Computed values

With r2SCAN, we obtain for tetragonal MoFe3Pt12 [P4/mmm] an enthalpy of formation of -0.29 eV per atom.
With r²SCAN+rVV10, we obtain for monoclinic C12H14Cl2N4Pd2 [P21/c] an enthalpy of formation of -0.10 eV per atom.
Calculations on C10H7F3N2O2S [P-1] with r²SCAN+rVV10 yield an enthalpy of formation of -0.36 eV per atom.
Calculations on ThPu2C2 [R-3m] with r2SCAN yield an enthalpy of formation of -0.26 eV per atom.
With r2SCAN, we obtain for orthorhombic Nb2Ru3Ga [Cmmm] an enthalpy of formation of -0.40 eV per atom.
With r2SCAN, we obtain for orthorhombic CaPtGa4 [Cmcm] an enthalpy of formation of -0.62 eV per atom.
With r²SCAN+U+rVV10, we obtain for monoclinic Tl2Co3Cl8 [C2/m] an enthalpy of formation of -1.06 eV per atom.
With r2SCAN, we obtain for Y4Ni3Ga [Pmm2] an enthalpy of formation of -0.44 eV per atom.
With r2SCAN, we obtain for monoclinic Ca2ZnAl6 [C2/m] an enthalpy of formation of -0.21 eV per atom.
Calculations on rhombohedral Y4Ag2InAl [R-3m] with r2SCAN yield an enthalpy of formation of -0.44 eV per atom.
Calculations on monoclinic RhPoAt [C2/m] with r²SCAN+rVV10 yield an enthalpy of formation of -0.22 eV per atom.
Calculations on orthorhombic Cu2HfSi [Cmcm] with r2SCAN yield an enthalpy of formation of -0.40 eV per atom.
With r²SCAN+U, we obtain for rhombohedral UNpCl6 [R-3] an enthalpy of formation of -2.30 eV per atom.
With r2SCAN, we obtain for beta-Zr2O(PO4)2 an enthalpy of formation of -3.09 eV per atom.
Calculations on orthorhombic Li2PuO4 [Pnma] with r²SCAN+U yield an enthalpy of formation of -2.52 eV per atom.
With r2SCAN, we obtain for hexagonal Y10Ga3Sb3 [P-62m] an enthalpy of formation of -0.87 eV per atom.